DFT results

| Formula | Space group | Method | Result |
|---|---|---|---|
| AuAg4 | C2/m, no. 12 | DFT-r2SCAN | silver 4d occupation number per atom 9.9; E_F-referenced center of mass of the occupied Ag 4d partial DOS -4.73 eV; gold 5d occupation number per atom 9.8; E_F-referenced center of mass of the occupied Au 5d partial DOS -4.35 eV |
| C7H14F3O3STe2 | P-1, no. 2 | r2SCAN+rVV10 | tellurium 5s occupation number per atom 1.8; occupied Te 5s band center relative to the valence band maximum -10.78 eV; tellurium 5p occupation number per atom 3.6; occupied Te 5p band center relative to the valence band maximum -2.60 eV; sulfur 3p occupation number per atom 1.4; occupied S 3p band center relative to the valence band maximum -7.21 eV |
| Ru2EuBa3O9 | P63/mmc, no. 194 | DFT-r2SCAN | ruthenium 4d occupation number per atom 5.6; E_F-referenced center of mass of the occupied Ru 4d partial DOS -4.84 eV; oxygen 2p occupation number per atom 4.9; E_F-referenced center of mass of the occupied O 2p partial DOS -3.78 eV |
| YAgO3 | Pbcm | DFT-r2SCAN | yttrium 4d occupation number per atom 1.1; occupied Y 4d band center relative to the valence band maximum -2.51 eV; silver 4d occupation number per atom 9.0; occupied Ag 4d band center relative to the valence band maximum -4.03 eV; oxygen 2p occupation number per atom 4.9; occupied O 2p band center relative to the valence band maximum -1.97 eV |
| Ti4CoNiP2 | Pm | DFT-r2SCAN | titanium 3d occupation number per atom 3.0; E_F-referenced center of mass of the occupied Ti 3d partial DOS -1.92 eV; cobalt 3d occupation number per atom 7.9; E_F-referenced center of mass of the occupied Co 3d partial DOS -2.07 eV; nickel 3d occupation number per atom 8.8; E_F-referenced center of mass of the occupied Ni 3d partial DOS -2.60 eV |
| C9H12N2O5 | P21, no. 4 | r2SCAN+rVV10 | carbon 2p occupation number per atom 2.7; occupied C 2p band center relative to the valence band maximum -4.41 eV; hydrogen 1s occupation number per atom 0.6; occupied H 1s band center relative to the valence band maximum -5.67 eV; oxygen 2p occupation number per atom 4.7; occupied O 2p band center relative to the valence band maximum -2.92 eV |
| CsFe2SnCl8 | C2/m | r2SCAN+U+rVV10 | tin 5p occupation number per atom 1.2; chlorine 3p occupation number per atom 5.6; E_F-referenced center of mass of the occupied Cl 3p partial DOS -3.13 eV |
| MoWBiNaO8 | I-4, no. 82 | DFT-r2SCAN | molybdenum 4d occupation number per atom 3.4; occupied Mo 4d band center relative to the valence band maximum -4.28 eV; oxygen 2p occupation number per atom 4.8; occupied O 2p band center relative to the valence band maximum -2.61 eV |
| Au3Cu8Hf | R3m, no. 160 | DFT-r2SCAN | hafnium 5d occupation number per atom 3.2; E_F-referenced center of mass of the occupied Hf 5d partial DOS -3.18 eV; copper 3d occupation number per atom 9.8; E_F-referenced center of mass of the occupied Cu 3d partial DOS -3.09 eV; gold 5d occupation number per atom 9.7; E_F-referenced center of mass of the occupied Au 5d partial DOS -4.82 eV |
| C8H20I4N4Zn | P-1, no. 2 | r2SCAN+rVV10 | carbon 2p occupation number per atom 2.9; occupied C 2p band center relative to the valence band maximum -5.58 eV; iodine 5p occupation number per atom 5.3; occupied I 5p band center relative to the valence band maximum -1.18 eV |
| La8RuGa2 | C2/m | DFT-r2SCAN | lanthanum 5d occupation number per atom 2.3; E_F-referenced center of mass of the occupied La 5d partial DOS -1.40 eV; lanthanum 4f occupation number per atom 0.2; E_F-referenced center of mass of the occupied La 4f partial DOS -1.10 eV; ruthenium 4d occupation number per atom 7.3; E_F-referenced center of mass of the occupied Ru 4d partial DOS -2.12 eV |
| Ir2Ca3Si3 | Cmcm, no. 63 | DFT-r2SCAN | iridium 5d occupation number per atom 8.3; E_F-referenced center of mass of the occupied Ir 5d partial DOS -3.10 eV; silicon 3p occupation number per atom 3.2; E_F-referenced center of mass of the occupied Si 3p partial DOS -2.94 eV |
| HgRb2BrCl3 | Immm, no. 71 | r2SCAN+rVV10 | rubidium 4p occupation number per atom 6.0; occupied Rb 4p band center relative to the valence band maximum -9.82 eV; mercury 5d occupation number per atom 10; occupied Hg 5d band center relative to the valence band maximum -5.89 eV; bromine 4p occupation number per atom 5.6; occupied Br 4p band center relative to the valence band maximum -2.00 eV |
| Ag2EuSrSb2 | P-3m1, no. 164 | r2SCAN+rVV10 | europium 5d occupation number per atom 1.6; europium 4f occupation number per atom 6.9; E_F-referenced center of mass of the occupied Eu 4f partial DOS -0.35 eV; silver 4d occupation number per atom 9.8; E_F-referenced center of mass of the occupied Ag 4d partial DOS -5.60 eV; antimony 5s occupation number per atom 1.6 |
| RhIr3Ga4 | P4/mmm | DFT-r2SCAN | rhodium 4d occupation number per atom 8.4; E_F-referenced center of mass of the occupied Rh 4d partial DOS -3.33 eV; iridium 5d occupation number per atom 8.1; E_F-referenced center of mass of the occupied Ir 5d partial DOS -3.71 eV; gallium 4s occupation number per atom 1.0; E_F-referenced center of mass of the occupied Ga 4s partial DOS -8.69 eV |
| Al2Au2Pd3 | C2/m, no. 12 | DFT-r2SCAN | palladium 4d occupation number per atom 9.4; E_F-referenced center of mass of the occupied Pd 4d partial DOS -3.06 eV; gold 5d occupation number per atom 9.6; E_F-referenced center of mass of the occupied Au 5d partial DOS -5.09 eV; aluminum 3p occupation number per atom 2.2; E_F-referenced center of mass of the occupied Al 3p partial DOS -4.15 eV |